Simulation summary

Within HISS, an O vacancy with 2 neighboring O replaced by 2 N, near the a-HfO2/a-In2O3 interface (1.3 Å deep in a-In2O3, measured from interface 1) (remark: one site in one model; a metastable level in HSE06; a nearby site is lower; a lower state of another sort isn't counted; the same calculation in HSE06 missed its lab check) is found to have an ε(+3/+2) − E_VBM, a-In2O3 of 1.01 eV.